Calculated properties

formula	system	theory	remark	result
amorphous indium zinc oxide with an atomic In:Zn ratio of 5:1	O atom (bonded to 3 In and 1 Zn; 3.57 Å from the defect) at interstitial H (charge +1; as a hydroxyl; nearest metals In at 2.6 Å, In at 2.6 Å, In at 2.6 Å, In at 2.8 Å and In at 3.4 Å)	r2SCAN	such values missed their lab check; a learned potential made the glass; the sign means little, as η is near 1	¹⁷O C_Q -2.47 MHz; quadrupolar asymmetry 0.96
amorphous InGaZnO4 (cooled at 3 K/ps)	O atom (bonded to 2 In and 1 Ga at 1.93 to 2.20 Å), defect-free, quenched sample 6	r²SCAN with semicore states	such values missed their lab check; a learned potential made the glass	¹⁷O C_Q 3.83 MHz
amorphous indium gallium oxide with an atomic In:Ga ratio of 1:5	O atom (bonded to 3 Ga at 1.86 to 1.91 Å), pristine structure from quench run 5	r²SCAN with semicore states	such values missed their lab check; a learned potential made the glass	¹⁷O C_Q 5.55 MHz
amorphous In-Ga oxide (In:Ga = 1:2)	O atom (bonded to 2 In and 2 Ga at 1.89 to 2.32 Å), defect-free, quenched sample 6	r²SCAN with semicore states	such values missed their lab check; a learned potential made the glass	¹⁷O C_Q -2.96 MHz
amorphous indium zinc oxide with an atomic In:Zn ratio of 2:1	O atom (bonded to 3 In and 1 Zn; 3.90 Å from the defect) at an O vacancy holding two H (charge 0; as two H on metals; the missing O was bonded to 4 In; nearest metals In at 1.9 Å, In at 2.1 Å, In at 2.4 Å, In at 2.6 Å and In at 3.4 Å)	HSE06 on r²SCAN geometries	such values missed their lab check; a learned potential made the glass	¹⁷O C_Q 3.82 MHz
amorphous In-Ga oxide (In:Ga = 1:1)	O atom (bonded to 2 In and 1 Ga; 2.73 Å from the defect) at interstitial H (charge -1; as a hydroxyl; nearest metals Ga at 2.4 Å, In at 2.7 Å, In at 2.8 Å, Ga at 3.0 Å and Ga at 3.1 Å)	HSE06 on r²SCAN geometries	such values missed their lab check; a learned potential made the glass; it may ionize in a larger cell; metals trap two of the electrons, and in HSE06 such forms are almost never as stable as charge +1	¹⁷O C_Q 5.84 MHz
amorphous In-Ga-Zn-O (In:Ga:Zn = 1:3:6)	O atom (of a hydroxyl; neighbours Zn at 1.98 Å (which has 4 O), Zn at 2.15 Å (5 O), In at 2.33 Å (6 O); H at 0.983 Å; 0.98 Å from the defect) at interstitial H (charge +1; as a hydroxyl; nearest metals Zn at 2.4 Å, Zn at 2.4 Å, Zn at 2.5 Å, In at 2.8 Å and Ga at 2.8 Å)	LAK on r²SCAN geometries	such values missed their lab check; a learned potential made the glass; includes a lasting rearrangement of the glass	¹⁷O C_Q -5.47 MHz; quadrupolar asymmetry 0.59
amorphous In-Ga-Zn-O (In:Ga:Zn = 3:2:1)	O atom (bonded to 2 In and 2 Ga at 1.94 to 2.27 Å), pristine structure from quench run 4	LAK on r²SCAN geometries	such values missed their lab check; a learned potential made the glass	¹⁷O C_Q 1.85 MHz